Computed values

According to r2SCAN+rVV10, a B atom occupying a Te lattice site (BTe) in ordered Mg₀.₇₅Cd₀.₂₅Te (P4̄3m) (atomically ordered alloy) has a QTAIM charge of the B atom with the defect in the +4 charge state of -0.04 e, a QTAIM charge of the B atom with the defect in the +3 charge state of -0.05 e, a QTAIM charge of the B atom with the defect in the +2 charge state of -0.88 e, a QTAIM charge of the B atom with the defect in the 0 charge state of -1.35 e, a QTAIM charge of the B atom with the defect in the -1 charge state of -1.63 e and a QTAIM charge of the B atom with the defect in the -2 charge state of -2.01 e. According to r2SCAN+rVV10, the reaction Si-H* + Al(iBu)3 → Si-Al(iBu)2* + isobutane (ligand exchange on a hydrogen-ended surface) on dimerized silicon (100)-(2×1) with one Si–H bond per dimer atom (1.18 nm² supercell) (remark: crowded by its periodic images) has a ΔZPE‡ relative to the adsorbed pre-reaction complex of -0.02 eV and a zero-point energy of the transition state relative to that of the isolated reactants of -0.03 eV. At the optB88-vdW on rev-vdW-DF2 geometries level, an ordered monolayer of the sulfonic acid C18H38O3S (R-SO3H → RSO3* + H*, R = octadecyl, H* on a surface anion) on bare β-Ga2O3(010) (4.37 molecules per nm², 3 per cell) (remark: this kind of calculation missed its lab check; such changes were mostly too negative) shows a work function shift relative to the uncoated surface, from the vacuum potential step in the absence of band bending of -1.21 eV. According to r2SCAN+rVV10, one Kr atom in methyl-terminated OSG (SiCOH) with Me/Si = 1.0 (Si₂₂C₂₂O₃₃H₆₆ cell) (transition state with closest guest–host pair Kr···H at 2.71 Å, in one cell's bottleneck centred 1.68 Å from the nearest atom of the glass without the guest) (remark: the glass is a bond-switching model; the gas only turns or shifts at the saddle; the top is approximate, as no saddle converged) has a harmonic vibrational frequency of the guest's highest mode with the glass atoms frozen of 90 cm-1 and a 2nd highest guest harmonic frequency in the frozen-host approximation of 70 cm-1.